DFT-HSE06 predicts that amorphous Si0.75La0.25O1.875 (remark: a learned potential made the glass) has a calculated energy gap including band tails of 5.77 eV.

DFT-HSE06 gives amorphous SiMgTaOxNy (Si:Mg:Ta = 69:19:12, O:N = 80:20) (remark: a learned potential made the glass) a calculated energy gap including band tails of 4.26 eV.

DFT-HSE06 gives amorphous Al50Sr37Si13 oxide (remark: a learned potential made the glass) a calculated energy gap including band tails of 4.94 eV.

DFT-HSE06 predicts that amorphous Al0.5Si0.42La0.08O1.71 (remark: a learned potential made the glass) has a calculated energy gap including band tails of 5.55 eV.

DFT-HSE06 predicts that amorphous Si oxynitride with 10% N (remark: a learned potential made the glass) has a calculated energy gap including band tails of 5.51 eV.

DFT-HSE06 gives amorphous SiScOxNy (Si:Sc = 86:14, O:N = 88:12) (remark: a learned potential made the glass) a calculated energy gap including band tails of 5.00 eV.

DFT-HSE06 predicts that melt-quenched amorphous 56.5MgO-38.7SiO2-4.7Ta2O5 (mol%) (remark: a learned potential made the glass) has a calculated energy gap including band tails of 5.43 eV.

DFT-HSE06 gives amorphous Si0.88La0.12O1.94 (remark: a learned potential made the glass) a calculated energy gap including band tails of 5.87 eV.

DFT-HSE06 gives amorphous Al50Mg26Si24 oxide (remark: a learned potential made the glass) a calculated energy gap including band tails of 5.30 eV.

DFT-r2SCAN predicts that amorphous SiTaScOxNy (Si:Ta:Sc = 58:31:11, O:N = 70:30) (remark: a learned potential made the glass) has a calculated energy gap including band tails of 2.89 eV.

DFT-HSE06 gives amorphous Si64Mg36 oxynitride with 40% N (remark: a learned potential made the glass) a calculated energy gap including band tails of 3.97 eV.

DFT-HSE06 gives amorphous SiTaOxNy (Si:Ta = 72:28, O:N = 90:10) (remark: a learned potential made the glass) a calculated energy gap including band tails of 4.23 eV.